Computed values

[HSE06] tribarium silicate (Ba3SiO5) [I4/mcm], (100) slab, Ba-terminated, with 2 O beneath, from the bulk band edges: ionization energy = 4.02 eV
[HSE06] M'-lutetium tantalate [P2/c], (010) slab, terminated by 2 O, with Lu beneath, from the bulk band edges: ionization energy = 8.86 eV
[HSE06] Na2(NH3)2B12H12 [P-3m1], (01-11) slab, terminated by a half-occupied layer of H, with a half-occupied layer of H and H2B beneath, from the bulk band edges: ionization energy = 7.94 eV
[r²SCAN] Sr3In(BO3)3 [R-3], (31-42) slab, terminated by SrO (out of Sr3B3O5), with O, O, Sr2B3O4 (out of Sr3B3O5) and 2 O beneath, from the bulk band edges: ionization energy = 5.95 eV
[r²SCAN] yttrium ruthenate (Y2Ru2O7) [Fd-3m], (311) slab, terminated by Y (out of Y3Ru), with 1.5 O (out of 2 O), O, 2 O and YRu3O2 beneath, from the bulk band edges: ionization energy = 3.48 eV
[r2SCAN+rVV10] Ag2Al2Te3Se [C2], (110) slab, Ag-terminated, with Te beneath, from the bulk band edges: ionization energy = 5.35 eV
[HSE06] stannite Cu2ZnSiTe4, (101) slab, terminated by a half-occupied layer of Zn, with Te beneath, from the bulk band edges: ionization energy = 5.20 eV
[r²SCAN] BaGeF6 [R-3], (10-10) surface, ending in F over F and F, from the bulk band edges: ionization energy = 9.74 eV
[HSE06] zinc hexafluoroantimonate (ZnSb2F12) [P-1], (011) slab, F-terminated, with F and F beneath, from the bulk band edges: ionization energy = 12.68 eV
[r2SCAN+rVV10] InIrSe3 [R-3], (0001) slab, terminated by a half-occupied layer of In, with 3 Se beneath, from the bulk band edges: ionization energy = 5.03 eV
[r2SCAN+U] CaFe4O6 [Cmcm], (001) slab, O-terminated, with Fe beneath, from the bulk band edges: ionization energy = 5.29 eV
[HSE06] Cu3GaAl2Se6 [C2], (001) surface, ending in CuAlSe2 over CuAlSe2 and CuAlSe2, from the bulk band edges: ionization energy = 5.91 eV